Computed values

SevenNet-0 (machine-learned potential) predicts that the (110) surface plane of L10 FePt [No. 123] (7.6 Å slab) has an E_surf of 1.50 J m-2.
HSE06 gives TiPN₃ [No. 38] a calculated band-gap energy of 1.71 eV.
PBEsol predicts that a Ge-on-Al substitution in AlGaN₂ [No. 156] (1 out of 9) has a cell parameter a of 3.159 Å, a unit cell dimension c of 5.131 Å, an average distance from the dopant site to its 4 nearest neighbors of 1.938 Å and a relative change in mean atomic volume of 1.525 %.
r2SCAN gives CdZn₃Te₂Se₂ [No. 42] a harmonic mean of the directional hole effective masses of 0.242 m0, a Hill shear modulus of 23.08 GPa, a Hill-averaged Young's modulus of 60.51 GPa, a maximum zone-centre vibrational frequency of the computational cell of 202.0 cm^-1, a mixing energy relative to Cd₂TeSe and Zn₂TeSe in the P4̄m2 structure of 6.878 meV atom⁻¹ and a ν_VRH of 0.311.